- amorphous oxide of In and Ga in the atomic ratio 1:1, O atom (bonded to 2 In and 2 Ga; to 1 In and 2 Ga without the defect; 3.18 Å from the defect) at an O vacancy (charge 0; the missing O was bonded to 3 In and 1 Ga; nearest metals Ga at 1.6 Å, In at 2.1 Å, In at 2.6 Å, In at 2.6 Å and Ga at 3.6 Å): LAK on r2SCAN geometries (remark: such values missed their lab check; a learned potential made the glass) ¹⁷O C_Q -4.15 MHz
- amorphous oxide of In and Zn in the atomic ratio 1:3, O atom (bonded to 4 Zn; 3.98 Å from the defect) at an O vacancy holding one H (charge +1; as H on metal; the missing O was bonded to 3 In and 1 Zn; nearest metals In at 2.0 Å, In at 2.3 Å, Zn at 2.6 Å, In at 2.7 Å and In at 3.6 Å): LAK on r2SCAN geometries (remark: such values missed their lab check; a learned potential made the glass) ¹⁷O C_Q 2.12 MHz
- amorphous Ga-Zn oxide (Ga:Zn = 1:2), O atom (bonded to 2 Ga and 1 Zn; 3.00 Å from the defect) at an O vacancy with one H 2.6 Å away (charge -1; as H on metal; the missing O was bonded to 4 Zn; the metals nearest to the vacant site are Zn at 1.5 Å, Zn at 1.6 Å, Zn at 1.8 Å, Zn at 2.1 Å and Zn at 3.5 Å): DFT (r2SCAN) (remark: such values missed their lab check; a learned potential made the glass; metals trap two of the electrons, and in HSE06 such forms are almost never as stable as charge +1) ¹⁷O C_Q 5.07 MHz, electric-field-gradient (EFG) asymmetry η 0.85
- amorphous In-Ga-Zn oxide (In:Ga:Zn = 3:1:1), O atom (bonded to 2 In and 2 Ga; 3.81 Å from the defect) at interstitial H (charge +1; as a hydroxyl; nearest metals In at 2.6 Å, Ga at 2.7 Å, In at 2.7 Å, In at 2.8 Å and In at 2.8 Å): HSE06 on r2SCAN geometries (remark: such values missed their lab check; a learned potential made the glass; the sign means little, as η is near 1) ¹⁷O C_Q -2.05 MHz
- amorphous oxide of Ga and Zn in the atomic ratio 1:1, O atom (bonded to 3 Ga; 2.90 Å from the defect) at an O vacancy (charge +2; the missing O was bonded to 2 Ga and 1 Zn; nearest metals Zn at 2.0 Å, Ga at 2.2 Å, Ga at 2.9 Å, Zn at 3.3 Å and Ga at 3.5 Å): DFT (r2SCAN) (remark: such values missed their lab check; a learned potential made the glass) ¹⁷O C_Q 6.26 MHz, electric-field-gradient (EFG) asymmetry η 0.43
- amorphous oxide of In and Ga in the atomic ratio 2:1, O atom (bonded to 3 In; 3.76 Å from the defect) at interstitial H (charge +1; as a hydroxyl; nearest metals In at 2.3 Å, Ga at 2.4 Å, Ga at 2.7 Å, In at 3.0 Å and In at 3.2 Å): HSE06 on r2SCAN geometries (remark: such values missed their lab check; a learned potential made the glass) ¹⁷O C_Q 2.77 MHz
- non-crystalline In–Ga–Zn oxide with [In]:[Ga]:[Zn] = 1:4:1, O atom (bonded to 2 Ga and 1 Zn; 3.50 Å from the defect) at interstitial H (charge +1; as a hydroxyl; nearest metals Ga at 2.4 Å, Ga at 2.6 Å, In at 2.6 Å, Zn at 2.8 Å and In at 3.3 Å): DFT (r2SCAN) (remark: such values missed their lab check; a learned potential made the glass; includes a lasting rearrangement of the glass) ¹⁷O C_Q 3.03 MHz, electric-field-gradient (EFG) asymmetry η 0.62
- amorphous Ga-Zn oxide (Ga:Zn = 1:5), O atom (bonded to 3 Zn; to 4 Zn without the defect; 2.69 Å from the defect) at an O vacancy (charge +2; the missing O was bonded to 4 Zn; nearest metals Zn at 1.9 Å, Zn at 2.0 Å, Zn at 2.3 Å, Zn at 2.4 Å and Ga at 2.9 Å): HSE06 on r2SCAN geometries (remark: such values missed their lab check; a learned potential made the glass) ¹⁷O C_Q 2.94 MHz
- amorphous oxide of In and Ga in the atomic ratio 1:2, O atom (bonded to 1 In and 2 Ga at 1.87 to 2.16 Å), melt-quench model no. 8, without defects: LAK on r2SCAN geometries (remark: such values missed their lab check; a learned potential made the glass) ¹⁷O C_Q 4.46 MHz
- amorphous oxide of Ga and Zn in the atomic ratio 5:1, O atom (bonded to 2 Ga and 1 Zn; 3.62 Å from the defect) at an O vacancy (charge +2; the missing O was bonded to 3 Ga; nearest metals Ga at 1.8 Å, Ga at 2.4 Å, Ga at 2.6 Å, Ga at 2.9 Å and Ga at 3.3 Å): HSE06 on r2SCAN geometries (remark: such values missed their lab check; a learned potential made the glass; includes a lasting rearrangement of the glass) ¹⁷O C_Q 5.51 MHz
- amorphous oxide of In and Zn in the atomic ratio 1:5, O atom (bonded to 1 In and 2 Zn; 3.74 Å from the defect) at interstitial H (charge +1; as a hydroxyl; nearest metals Zn at 2.4 Å, Zn at 2.5 Å, Zn at 2.5 Å, Zn at 2.6 Å and In at 2.7 Å): HSE06 on r2SCAN geometries (remark: such values missed their lab check; a learned potential made the glass) ¹⁷O C_Q 5.42 MHz
- amorphous oxide of Ga and Zn in the atomic ratio 2:1, O atom (bonded to 2 Ga and 2 Zn; 3.40 Å from the defect) at interstitial H (charge +1; as a hydroxyl; nearest metals Zn at 2.4 Å, Ga at 2.4 Å, Ga at 2.5 Å, Zn at 2.6 Å and Ga at 2.7 Å): LAK on r2SCAN geometries (remark: such values missed their lab check; a learned potential made the glass) ¹⁷O C_Q -2.51 MHz
- amorphous In-Ga-Zn oxide (In:Ga:Zn = 5:1:6), O atom (bonded to 3 In and 1 Ga at 1.90 to 2.29 Å), defect-free, quenched sample 6: r2SCAN with semicore states (remark: such values missed their lab check; a learned potential made the glass) ¹⁷O C_Q -2.07 MHz
- amorphous In-Ga-Zn oxide (In:Ga:Zn = 1:1:2), O atom (neighbours Zn at 1.98 Å (which has 4 O), Zn at 2.00 Å (4 O), In at 2.15 Å (5 O), In at 2.25 Å (6 O); 2.56 Å from the defect) at an O vacancy (charge 0; the missing O was bonded to 1 In and 2 Zn; nearest metals Zn at 1.6 Å, Zn at 1.6 Å, In at 2.1 Å, Zn at 2.8 Å and In at 3.0 Å): HSE06 on r2SCAN geometries (remark: such values missed their lab check; a learned potential made the glass) ¹⁷O C_Q 2.77 MHz, electric-field-gradient (EFG) asymmetry η 0.47
- amorphous oxide of In and Zn in the atomic ratio 1:2, O atom (bonded to 2 In and 2 Zn at 1.95 to 2.39 Å), melt-quench model no. 6, without defects: LAK on r2SCAN geometries (remark: such values missed their lab check; a learned potential made the glass) ¹⁷O C_Q 2.42 MHz
- non-crystalline In–Ga–Zn oxide with [In]:[Ga]:[Zn] = 2:3:1, O atom (of a hydroxyl; neighbours In at 2.19 Å (which has 6 O), In at 2.20 Å (6 O), In at 2.32 Å (5 O); H at 1.005 Å; 1.01 Å from the defect) at interstitial H (charge +1; as a hydroxyl; nearest metals Ga at 2.6 Å, Zn at 2.6 Å, In at 2.7 Å, In at 2.7 Å and In at 2.7 Å): LAK on r2SCAN geometries (remark: such values missed their lab check; a learned potential made the glass; the structure isn't a minimum in HSE06; includes a lasting rearrangement of the glass) ¹⁷O C_Q -4.83 MHz, electric-field-gradient (EFG) asymmetry η 0.63